Computed values

1. BaSrLa₂Au₈ (#71): PBEsol density of states within about 0.4 eV of the Fermi level 0.566 states/eV per atom, highest zone-centre vibration of the computed cell 135.0 cm⁻¹, energy of mixing from BaLaAu4 and SrLaAu4 in the P6/mmm structure 1.473 meV/atom
2. Ca8SnGeP2 (I4/mmm), at 3 GPa: PBEsol density of states within about 0.4 eV of the Fermi level 0.377 states/eV per atom
3. La₄Ga₂SiGe₅ (#5): r2SCAN density of states within about 0.4 eV of the Fermi level 0.394 states/eV per atom, highest zone-centre vibration of the computed cell 344.9 cm⁻¹
4. LaCuGa (#44), cell parameters taken from LaPdGa: r²SCAN+SOC density of states within about 0.4 eV of the Fermi level 0.538 states/eV per atom
5. Sn4Ge3Si3 (R3m): r2SCAN density of states within about 0.4 eV of the Fermi level 0.128 states/eV per atom
6. FeC₂ (iron dicarbide) (#71): AM05 density of states within about 0.4 eV of the Fermi level 0.409 states/eV per atom
7. TaNbWC2 (P2/m): HSE06 density of states within about 0.4 eV of the Fermi level 0.382 states/eV per atom, highest zone-centre vibration of the computed cell 678.9 cm⁻¹
8. TiMo₃S₂Se₆ (#156): LDA density of states within about 0.4 eV of the Fermi level 0.162 states/eV per atom
9. AlAu (#187), 1:1 superlattice: PBEsol density of states within about 0.4 eV of the Fermi level 0.330 states/eV per atom, Drude plasma energy (mean over directions) 7.943 eV, Drude plasma energy (in the basal plane) 7.761 eV, Drude plasma energy (along c) 8.295 eV, resistivity times mean free path, ρλ (mean over directions) 9.161 10⁻¹⁶ Ω m², resistivity times mean free path, ρλ (in the basal plane) 9.671 10⁻¹⁶ Ω m²
10. Ba₂Zn₄BiP₃ (#21): HSE06 density of states within about 0.4 eV of the Fermi level 0.269 states/eV per atom
11. Nb₂SbAu₉ (#164): LDA (remark: doubtful: a missing or small moment may come from starting with too little spin, or none) density of states within about 0.4 eV of the Fermi level 0.925 states/eV per atom
12. Hf3Rh6Zn2Ga (Immm): TM density of states within about 0.4 eV of the Fermi level 0.450 states/eV per atom
13. PtNiAgAl₃ (#99): PBEsol density of states within about 0.4 eV of the Fermi level 0.319 states/eV per atom
14. Ti₂VC₂Si (#156): LDA density of states within about 0.4 eV of the Fermi level 0.371 states/eV per atom
15. magnetite (ferroferric oxide), -1.5% [001] uniaxial strain: r²SCAN+rVV10 density of states within about 0.4 eV of the Fermi level 0.464 states/eV per atom, spin polarisation near the Fermi level -99.82 %, largest spin moment on one atom 3.953 μB, energy relative to the unstrained cell 0.985 meV/atom, uniaxial stress, positive in tension -1.946 GPa; vs experiment: unstrained Fe3O4 (Fd-3m): ordered moment = 3.6 μB (single crystal, for Fe, 298 K, B (octahedral) site, possibly 1.2% Ti, room temperature uncertain)
16. BaMgPt2In (F222): r2SCAN density of states within about 0.4 eV of the Fermi level 0.467 states/eV per atom
17. Y₆SnGeC₂ (#225): optB88-vdW density of states within about 0.4 eV of the Fermi level 0.424 states/eV per atom, highest zone-centre vibration of the computed cell 498.7 cm⁻¹
18. CoPd₃ (#221): v2-sregTM density of states within about 0.4 eV of the Fermi level 1.440 states/eV per atom, spin polarisation near the Fermi level -66.45 %, largest spin moment on one atom 2.134 μB; vs experiment: CoPd3 (phase not stated): ordered moment = 2 μB (for Co, neutron diffraction)
19. BAl₆Sb₃As₄ (#12): HSE06 density of states within about 0.4 eV of the Fermi level 0.288 states/eV per atom
20. WB₂ (tungsten diboride) (#65): vdW-DF-C09 density of states within about 0.4 eV of the Fermi level 0.445 states/eV per atom
21. Cr₅NiPt₂N₂ (#139): PBEsol (remark: doubtful) density of states within about 0.4 eV of the Fermi level 1.060 states/eV per atom, spin polarisation near the Fermi level 17.00 %, shear modulus (Hill average) 135.3 GPa, Young's modulus (Hill average) 341.9 GPa, highest zone-centre vibration of the computed cell 686.2 cm⁻¹, largest spin moment on one atom 1.421 μB
22. CrNi₄ (#87): r²SCAN+rVV10 density of states within about 0.4 eV of the Fermi level 1.290 states/eV per atom
23. Ca4Ir2Pt2C3N (Fmmm): optB86b-vdW density of states within about 0.4 eV of the Fermi level 0.405 states/eV per atom
24. HfSe (#129): r2SCAN density of states within about 0.4 eV of the Fermi level 0.434 states/eV per atom